Calculated properties

Zn2SnSiSb2P2 [P1] by B3PW91 (remark: doubtful: it includes the strain energy of another functional's geometry) => Zn2SnSiP4–Zn2SnSiSb4 mixing energy (I-4 endmembers as reference) 34.00 meV atom⁻¹